Calculated properties

| Compound | Space group | System | Theory | Remark | Substitutional energy [eV] |
|---|---|---|---|---|---|
| intermetallic PtCu₃ | Pm3̄m, No. 221 | As(Pt) center, 1 in 8 | HSE06 | - | 0.4 |
| indium gallium aluminum antimonide (In₄GaAl₃Sb₈) | R3m, No. 160 | Si(In) center (site 1 of 2), 1 in 8 | LDA | doubtful: it includes the strain energy of another functional's geometry | 1.2 |
| Rh3NiZn4 | P4/mmm | Au substituting for Rh (8-fold site), 1 in 12 | BLYP | doubtful: it includes the strain energy of another functional's geometry | 0.0 |
| yttrium zirconium nitride (YZrN₂) | R3̄m, No. 166 | Ti(Zr) center, 1 in 7 | HSE06 | - | 0.8 |
| Ti6Ga2C | P-62m | Nb substituting for Ti (14-fold site), 1 in 18 | PBEsol | - | 0.3 |
| yttrium rhodium nickel boride (YRh₂NiB) | P2/m, No. 10 | Ag(Ni) center, 1 in 6 | r2SCAN | doubtful: it includes the strain energy of another functional's geometry | 1.3 |
| titanium selenide (Ti₃Se₄) | P6₃/m, No. 176 | Hf(Ti) center, 1 in 12 | PET-MAD-S 1.6 (machine-learned potential) | - | -0.1 |
| vanadium selenide (V₂Se) | P4/nmm, No. 129 | I(Se) center, 1 in 8 | HSE06+D3(BJ) | doubtful: it includes the strain energy of another functional's geometry | 1.7 |
| Ba₃AlSb₂O₉ | P3̄m1, No. 164 | N(O) center (next to 2 Sb), 1 in 18 | MACE-MPA-0 (machine-learned potential) | - | 3.7 |
| intermetallic Y₆PtIn₂ | P6̄2m, No. 189 | Zr(Y) center (14-fold site), 1 in 18 | r2SCAN | - | 0.3 |
| Hf3NbC4 | Cmmm | Si substituting for C (next to 4 Hf and 2 Nb), 1 in 16 | PBEsol | - | 2.9 |
| ZrPdAg | P4/nmm | W substituting for Zr, 1 in 8 | SOGGA | doubtful | 1.2 |
| hafnium titanium niobium nitride (HfTi₂NbN₄) | Cmmm, No. 65 | Se(N) center (next to 2 Hf, 2 Nb and 2 Ti), 1 in 16 | PBEsol | doubtful: two programs disagree under PBEsol | 4.8 |
| Cu2CdSiS4 | Pmn21 | Ga substituting for Si, 1 in 4 | SevenNet-l3i5 (machine-learned potential) | - | 0.2 |
| Ca6S5 | C2/m | Cl substituting for S (site 3 of 3), 1 in 15 | r2SCAN | - | 1.0 |
| intermetallic YRhGa | Pnma, No. 62 | Zn(Ga) center, 1 in 8 | vdW-DF | doubtful: it includes the strain energy of another functional's geometry | 0.1 |
| intermetallic Zr₂PdCu₃In₂ | P4̄m2, No. 115 | Sn(In) center, 1 in 8 | PBEsol | - | 0.0 |
| intermetallic Mg₂Y | I4₁/amd, No. 141 | Ta(Y) center, 1 in 8 | MACE-MPA-0 (machine-learned potential) | - | 1.7 |
| La2CrAl3 | P63/mmc | Mn substituting for Cr, 1 in 6 | r2SCAN+rVV10 | - | -0.4 |
| hafnium niobium molybdenum nitride (HfNb₆MoN₈) | Pmm2, No. 25 | vanadium atom occupying a Nb lattice site (site 3 of 6), 1 in 12 | HSE06 | - | 0.4 |
| hafnium tungsten silicide (HfWSi) | Pnma, No. 62 | Nb(Hf) center, 1 in 8 | r2SCAN | - | 0.7 |
| intermetallic Ti₂NbAl₉ | C2/m, No. 12 | Sn(Al) center (site 2 of 5), 1 in 27 | PBEsol | - | 0.3 |
| BeZnSi2P4 | I-4 | Cu substituting for Zn, 1 in 4 | MACE-MPA-0 (machine-learned potential) | - | 0.5 |
| X1-La₂SiO₅ | - | Bi(Si) center, 1 in 4 | HSE06 | - | 8.7 |